Simulation summary

crystal; space group; system; method; remark; result
gas-phase dissociation BH(NMe2)⁺ → B(NMe2)⁺ + H; -; -; ωB97M-V//ωB97X-D3(BJ); not checked against measurements; dissociation energy at 0 K 5.05 eV
vapor-phase conversion of TiF4 and BH3 into TiHF3 and BH2F by exchange of ligands; -; -; ωB97M-V//ωB97X-D3(BJ); not checked against measurements; "enthalpy change from reactants to products at 298 K 40.7 kJ mol⁻¹; reaction free energy ΔG at 100 °C and 1 bar 30.7 kJ mol⁻¹; reaction free energy ΔG at 200 °C and 1 bar 28.2 kJ mol⁻¹; reaction free energy ΔG at 300 °C and 1 bar 25.8 kJ mol⁻¹; reaction free energy ΔG at 400 °C and 1 bar 23.4 kJ mol⁻¹"
platinum dialuminide (PtAl2); Fm-3m; Cl interstitial defect, another low-energy configuration, Cl with 2 Al and 2 Pt neighbors and 1.57 Å from the closest Al site of the perfect crystal, host Al pushed off-site; RPBE on rescaled r2SCAN geometries; "not checked against measurements; a lower, broken-up form of the interstitial isn't counted"; energy above the r2SCAN ground-state configuration (Cl coordinated by 3 Pt and 4 Al, host Al displaced from its lattice position, ZPE not included) 0.10 eV
indium-doped wurtzite Al0.75Sc0.25N (8.33% of cation sites); -; unstressed, disorder represented by a single Al32Sc12In4N48 quasirandom cell; LDA; the same calculation in r2SCAN+rVV10 missed its lab check; electromechanical coupling coefficient k_t² 16.0 %
bare Ru(0001); -; "isopropoxodimethylaluminium adsorbed on a full inhibitor layer of bis(dimethylamino)dimethylsilane (bound by SiMe2(NMe2)2 → SiC6H17N2* + ½ H2; 1.9 per nm²), less one molecule per cell,, 1.57 nm² cell"; transition-state theory on r2SCAN+rVV10; "not checked against measurements; with estimated vibrations"; "molecular desorption activation energy from the local Arrhenius slope at 250 °C 2.36 eV; log10 of the prefactor of molecular desorption in s⁻¹ at 250 °C 19.6; base-10 logarithm of the rate constant for desorption of the intact molecule in s⁻¹ at 150 °C -8.5; base-10 logarithm of the rate constant for desorption of the intact molecule in s⁻¹ at 250 °C -3.1; base-10 logarithm of the rate constant for desorption of the intact molecule in s⁻¹ at 350 °C 0.5"
diamond-cubic Ge; Fd-3m; interstitial H next to interstitial O, at the measured lattice, charge +1, atom: Ge with 1 O at 1.91 Å and 3 Ge at 2.42 to 2.44 Å, 1.9 Å from the defect; r2SCAN; -; "QTAIM atomic charge of Ge in the ground state 0.41 e; change in Ge Bader charge relative to the perfect crystal 0.41 e"
interstitial O2 in a-InGaZnO with In:Ga:Zn = 4:2:3; -; EF at the CBM, relative to O2 gas; r2SCAN; "a learned potential made the glass; not checked against measurements, and a related check on crystals missed; without dispersion"; "SD of E_f over sites next to voids (q = -1) 0.46 eV; SD of E_f over sites next to voids (q = -2) 0.71 eV; SD of E_f over sites next to voids (q = 0) 0.35 eV"
anatase (titanium dioxide); -; Al substituting for Ti, charge 0, spin 1/2, about Cs symmetry, nucleus: Al with 6 O at 1.85 to 1.94 Å, part of the defect, 1.94 Å from the atom with the most spin; r2SCAN on HSE06 geometries; "a lower, rearranged state exists; the isotropic part lacks core polarization"; "²⁷Al isotropic hyperfine coupling constant -17.3 MHz; axial hyperfine coupling constant b of ²⁷Al with A∥ = a + 2b 0.93 MHz"
polar o-Hf0.5Zr0.5O2 with 6.25% of the cations replaced by Ca and 3.12% of the O sites left vacant as compensation; -; (111) layer strained biaxially by +2%, random alloy modelled by a single Hf15Zr15Ca2O62 SQS, no domain walls, long axis as 1 and polarization direction as 3, fluorite taken as the nonpolar reference; r2SCAN+rVV10; not checked against measurements; clamped-film piezoelectric coefficient d33,f along the film normal 3.43 pm/V
Si-for-Hf substitution in a monoclinic HfO2(010) stack with TiN(001) electrodes on both sides; -; monoclinic HfO2 region, 3.1 Å away from the last atomic plane of the electrode at interface 1, bonded to 7×O, 9.4×10¹³ cm⁻²; r2SCAN; "one site in one model; includes another atom's leaving its site; includes a wider rearrangement of the stack; not checked against measurements"; formation energy at the electrode Fermi level, referenced to Si and hcp Hf 2.03 eV
amorphous indium-zinc oxide (1:1 In:Zn); -; "In atom (neighbours O at 2.05, 2.09, 2.14, 2.18 and 2.32 Å; nearest metal Zn at 2.99 Å; 2.54 Å from the defect) at an O vacancy (charge +2; the missing O was bonded to 3 In and 1 Zn; nearest metals Zn at 2.1 Å, In at 2.2 Å, In at 2.5 Å, In at 2.7 Å and Zn at 3.4 Å)"; HSE06 on r2SCAN geometries; "such values missed their lab check, which had only other elements; a learned potential made the glass"; "QCC C_Q for In-115 -276 MHz; electric field gradient asymmetry parameter 0.70"
O vacancy near the amorphous-Al2O3/bixbyite-In2O3(001) interface; -; 0.0 Å into the amorphous Al2O3 from interface 2, total charge +1, reaction: H in the O vacancy → the vacancy + H on a nearby anion; HSE06; "one path at one site in one model; not checked against measurements"; ΔE‡ (forward) 1.89 eV
NiAl; Pm-3m; Mn on Ni's site at the antiphase boundary on (110), with a shift of 1/2[1-11], after sliding sideways from the ideal structure; r2SCAN; -; "magnetic moment of Mn at the site nearest the fault plane 3.26 μB; m_Mn away from the fault (bulk-like site) 3.07 μB"
180° domain wall on (010) in ferroelectric orthorhombic Pca2_1 Hf0.5Zr0.5O2 with La substituted for Hf at the wall; -; with the tetragonal pattern reversed and the polar layers in register, which is locally Pbca, cations ordered in planes that alternate along c, at +1% biaxial strain across the polar axis, charge -1, defect at (0, 0, 0) of the non-polar parent's cell, one defect per 53 Å² of wall; r2SCAN+rVV10; "not checked against measurements; uncorrected for its images' field, which can attract the wall"; "energy of attraction between the defect and the domain wall (negative if they repel) 0.089 eV; absolute value of the defect energy difference between the two domains 0.000 eV"
interstitial H in amorphous In-Ga-Zn oxide (In:Ga:Zn = 3:2:1); -; 174-atom sample no. 6; DD-PBE0 + transition-state theory with r2SCAN prefactors; "a learned potential made the glass; the activation energy is too high, to judge by measurements"; "log10 diffusion coefficient (cm²/s) of the defect with charge +1 at T = 100 °C -18.3; log10 diffusion coefficient (cm²/s) of the defect with charge +1 at T = 200 °C -14.7; log10 diffusion coefficient (cm²/s) of the defect with charge +1 at T = 300 °C -12.4; log10 diffusion coefficient (cm²/s) of the defect with charge +1 at T = 400 °C -10.7"
hydroxylated monoclinic HfO2 (-111) facet with 2.3 terminal OH and 2.3 μ-OH groups per nm²; -; "surface Hf atom (bonded to 7 O; 1.8 Å below the adsorbate-free surface's top heavy atom) beside reacted BuPO3H2 (split into C4H10O3P (on Hf) and H (on O)), coverage = 0.76/nm2"; r2SCAN ΔSCF on r2SCAN+rVV10 geometries; "its lab check passed, but had no case like this; other products may be lower; less sure for a transition metal in a compound"; "Hf 4f7/2 BE shift from the substrate signal 0.14 eV; initial-state contribution to the Hf 4f7/2 core-level shift relative to the substrate peak 0.04 eV; final-state component of the Hf 4f7/2 CLS (referenced to the substrate line) 0.10 eV"